rMS-RPBEl predicts that zirconium niobium boride (Zr₂NbB₆) [R3̄m] (in the unit cell of NbW₂B₆) has an electronic density of states near the Fermi level (within about 0.2 eV) of 0.192 states/eV per atom. SCAN predicts that tantalum niobium arsenide (TaNb₂As₃) [Immm] (external pressure of 3 GPa) has an electronic density of states near the Fermi level (within about 0.2 eV) of 0.730 states/eV per atom.